Calculated properties

EuZn2P2 (space group P-3m1)
functional: r2SCAN
ΔEf: -0.86 eV atom⁻¹